Simulation summary

formula & symmetry & case & theory & remark & result \\
\hline
MnPdPt$_{2}$O$_{6}$ & Cmmm & - & HISS & not the ground state; doubtful & computed band gap 2.67 eV \\
ordered Al$_{2}$Se$_{2.5}$S$_{0.5}$ & P1 & - & PBEsol & - & mean electronic relative permittivity 6.197; long-wavelength refractive index (mean over directions) 2.489 \\
Sr$_{4}$PbTe$_{5}$ & I4/mmm & - & r2SCAN & - & volume 37.2 Å³ per atom \\
Sc$_{2}$NiPtSb$_{2}$ & P$\bar{4}$m2 & - & WC & - & volume 19.9 Å³ per atom \\
LiMoOsGa & F$\bar{4}$3m & - & PET-MAD-S 1.6 (machine-learned potential) & without LO-TO splitting & highest zone-center phonon 418 cm⁻¹ \\
RuPtGa$_{2}$ & P4/mmm & - & HSE06 & - & formation energy -0.68 eV per atom \\
Pd$_{5}$Ag$_{4}$ & I4/mmm & - & EAM (force field) & - & shear modulus (Hill average) 39.20 GPa; Young's modulus (Hill average) 108.0 GPa; elastic constant C11 208.7 GPa; elastic constant C12 94.56 GPa; elastic constant C13 132.8 GPa; elastic constant C33 178.9 GPa \\
alpha-AgGaO2 & R-3m & - & LDA & - & lowest optical phonon at the zone centre (negative if imaginary) 83.57 cm⁻¹ \\
Pb$_{2}$NiN$_{2}$ & Fmmm & - & optB88-vdW & - & magnetic moment 0.00 μB per atom \\
CsGaF$_{4}$ & P4/mmm & - & AFQMC & - & cohesive energy 4.173 eV/atom \\
H$_{3}$BOF$_{4}$ & P$\bar{1}$ & - & r2SCAN+D3(BJ) & without LO-TO splitting & highest zone-center phonon 3278 cm⁻¹ \\
LiCaRuGa$_{3}$ & R3m & +1.5% (0001) biaxial strain & PET-OMAD-S (machine-learned potential) & - & lowest optical phonon at the zone centre (negative if imaginary) 102.9 cm⁻¹ \\